- Pd5Ag7 (C2/m, monoclinic), (100) face, film thickness 19.3 Å: DFT (PBEsol) vacuum work function 5.0 eV
- CuInSn2 (P4/mmm, tetragonal), neutral V(Cu) center, 32 atoms per supercell: HSEsol D(E) averaged from about 0.4 eV below to about 0.4 eV above E_F 0.350 states/eV per atom
- Zr2Al3 (P4/m, tetragonal), (110) face, film thickness 4.7 Å: r2SCAN+D3(BJ) D(E) averaged from about 0.2 eV below to about 0.2 eV above E_F 0.980 states/eV per atom
- RbAsO2 (Pbcm, orthorhombic), neutral Li(i) center, 32 atoms per supercell: TASK net spin magnetic moment per cell 1.001 Bohr magnetons, largest atomic spin magnetic moment 0.167 Bohr magnetons
- ZrGe2O6 (P-31m, trigonal), (11-20) face, film thickness 9.8 Å: r2SCAN meta-GGA calculated band gap 4.2 eV
- MgZrRh (P4/nmm, tetragonal), (100) face, film thickness 13.0 Å: HSE12s vacuum work function 3.9 eV
- La4In3GaO12 (P-1): B3PW91 calculated band gap 4.8 eV
- ordered Hf0.6Zr0.4S0.4Se1.6 (Cm, monoclinic), sheet, 1 monolayer: r2SCAN+D3(BJ) cleaving energy 0.3 J/m²
- Ta6VC7 (R-3m, rhombohedral): r2SCAN meta-GGA D(E) averaged from about 0.4 eV below to about 0.4 eV above E_F 0.343 states/eV per atom
- corundum-type In2O3 (R-3c, rhombohedral): HSE06 hybrid DFT calculated smallest direct gap 2.781 eV [experimental value: In2O3 (cubic, Ia-3): band gap = 2.8 eV (direct)]
- ordered Sr0.5Ca0.5Bi3 (P4/mmm, tetragonal), Cd(Bi) center (next to 8 Bi and 4 Sr), 1-in-24 replacement: DFT (PBEsol) (remark: doubtful) D(E) averaged from about 0.4 eV below to about 0.4 eV above E_F 0.505 states/eV per atom
- SrMg2O3 (Immm, orthorhombic), (100) face, film thickness 8.3 Å: HISS+SOC ionisation energy 5.6 eV